DFT results

PBEsol+D3 predicts that trigonal Ge$_3$S$_4$Te$_2$ (P3m1) (biaxially strained by +1% in the (0001) plane) has a theoretical bandgap energy of 0.00 eV.